DFT results

## intermetallic MoMnCdAl₉ [P6̄m2]
optB88-vdW results
electronic density of states near the Fermi level (within about 0.4 eV): 0.492 states/eV per atom
degree of spin polarisation around E_F: -14.30 %
highest spin magnetic moment among all atomic sites: 1.269 Bohr magnetons

## intermetallic Ti₂WMoAl₁₂ [I4/mmm], at a pressure of 9 GPa
PBEsol results
electronic density of states near the Fermi level (within about 0.4 eV): 0.310 states/eV per atom

## Au2CuSn3 [P63/mmc], -0.75% biaxial strain in the (0001) plane
PBE results
electronic density of states near the Fermi level (within about 0.4 eV): 0.336 states/eV per atom

## HfVO₄ (hafnium vanadium oxide) [P4̄2₁m]
PBE results
electronic density of states near the Fermi level (within about 0.4 eV): 0.358 states/eV per atom
degree of spin polarisation around E_F: 97.70 %
highest spin magnetic moment among all atomic sites: 1.016 Bohr magnetons

## La₃YFe₄O₁₂ (lanthanum yttrium iron oxide) [Im3̄m]
PBEsol results
electronic density of states near the Fermi level (within about 0.4 eV): 0.464 states/eV per atom
degree of spin polarisation around E_F: -61.69 %
highest spin magnetic moment among all atomic sites: 2.417 Bohr magnetons

## Ti₂ZrNbGe₂Si₆ [C222], (010) plane strained biaxially by +0.8%
r2SCAN results
electronic density of states near the Fermi level (within about 0.4 eV): 0.281 states/eV per atom
E_strain: 1.744 meV/atom
mean biaxial stress (tension positive): 2.306 GPa

## CrMoN₂ (chromium molybdenum nitride) [P3̄m1], P3̄m1 ordered phase, 62% dissimilar pairs
PBE results
remark: doubtful: the cells may differ in a second way, such as a distortion that only some of them made, so their differences needn't come from the stated change
electronic density of states near the Fermi level (within about 0.4 eV): 0.602 states/eV per atom

## intermetallic TiWAl₂ [P3m1]
LDA results
electronic density of states near the Fermi level (within about 0.4 eV): 0.868 states/eV per atom

## Co₄AlSiO₈ [F4̄3m], +2.4% axial strain in the [111] direction
PBE results
electronic density of states near the Fermi level (within about 0.4 eV): 0.589 states/eV per atom
degree of spin polarisation around E_F: -89.03 %
highest spin magnetic moment among all atomic sites: 2.631 Bohr magnetons
E_strain: 3.468 meV/atom
uniaxial stress σ (positive in tension): 4.789 GPa

## intermetallic MnPtAgPb [P4̄3m]
PBE results
electronic density of states near the Fermi level (within about 0.4 eV): 0.440 states/eV per atom
degree of spin polarisation around E_F: -20.08 %
highest spin magnetic moment among all atomic sites: 3.838 Bohr magnetons

## hexagonal Mg₂Ni [P6₂22], (112̄0) plane strained biaxially by +2.4%
PBE results
electronic density of states near the Fermi level (within about 0.4 eV): 0.543 states/eV per atom
E_strain: 7.590 meV/atom
mean biaxial stress (tension positive): 2.787 GPa

## Si₈C₅Ge₃ [Pm], at a pressure of 20 GPa
GFN1-xTB (tight binding) results
electronic density of states near the Fermi level (within about 0.4 eV): 0.169 states/eV per atom

## intermetallic Co₂Ni₃CuAl₆ [Cm]
RPBE results
electronic density of states near the Fermi level (within about 0.4 eV): 0.516 states/eV per atom

## Sn₃As₄ (tin arsenide) [Fd3̄m]
PBE results
remark: doubtful
electronic density of states near the Fermi level (within about 0.4 eV): 0.520 states/eV per atom

## chromium(III) nitride (CrN) [I4/mmm], +2% axial strain in the [001] direction
PBEsol results
remark: doubtful
electronic density of states near the Fermi level (within about 0.4 eV): 0.644 states/eV per atom

## bilayer Ruddlesden-Popper Sr₃Mo₂O₇
PBEsol results
electronic density of states near the Fermi level (within about 0.4 eV): 0.351 states/eV per atom

## InGaBSb₃ [Cm]
PBE+D3(BJ) results
electronic density of states near the Fermi level (within about 0.4 eV): 0.114 states/eV per atom

## WMo₃Te₈ (tungsten molybdenum telluride) [Pm]
rev-vdW-DF2 results
electronic density of states near the Fermi level (within about 0.4 eV): 0.313 states/eV per atom

## Zr₂CN [R3̄m]
PBE results
electronic density of states near the Fermi level (within about 0.4 eV): 0.258 states/eV per atom
configurational energy (P3̄m1 ordering taken as zero): -26.93 meV/atom

## NbTa₂ReS₈ (niobium tantalum rhenium sulfide) [P3m1]
rev-vdW-DF2 results
electronic density of states near the Fermi level (within about 0.4 eV): 0.629 states/eV per atom

## Chevrel-phase Mo₆PbS₈
LDA (VWN) results
remark: doubtful: the average over energy may be far from the value at the Fermi level itself, and can even change the other way
electronic density of states near the Fermi level (within about 0.4 eV): 0.497 states/eV per atom

## Ti₂Ta₃Nb₃C₄ (titanium tantalum niobium carbide) [P3m1], uniaxial ε_[0001] = -1.5%, ε_⊥ = 0
SCAN results
electronic density of states near the Fermi level (within about 0.4 eV): 0.511 states/eV per atom

## CuIn₅O₈ (copper indium oxide) [F4̄3m], uniaxial ε_[001] = +1.5%, ε_⊥ = 0
PBEsol results
electronic density of states near the Fermi level (within about 0.4 eV): 0.220 states/eV per atom

## TiMoSe₄ (titanium molybdenum selenide) [Imma]
PBE+rVV10L results
electronic density of states near the Fermi level (within about 0.4 eV): 0.606 states/eV per atom